We ran HSE06 hybrid DFT on an O vacancy with added 2 F near the interface of SiO2 on the polar faces of 4H-SiC (3.1 Å into the amorphous SiO2 from interface 1, the Si face, (0001), of 4H-SiC against SiO2) (remark: one site in one model; its depth differs with its charge; not checked against measurements) and found that its reaction energy ΔE for passivation with F2 molecules as the atom reservoir (ΔE < 0 if exothermic, EF at midgap in 4H-SiC) is -9.62 eV and its passivation reaction energy (negative if exothermic) from 2 HF, releasing H2 (Fermi level at mid-gap of 4H-SiC) is -3.81 eV.